First-principles data

Calculations on PbNbHf₂ (space group P4/mmm) with DFT (r2SCAN) yield a calculated density of 12.78 g/cc, an energy relative to the most stable decomposition products of -29 meV atom⁻¹, a cohesion energy of 5.62 eV per atom and a D(E_F) of 0.56 per eV per atom.
With DFT (r2SCAN), we obtain for Ni₂Ce₃Ge₇ (space group Cmmm) a computed E_gap of 0.00 eV.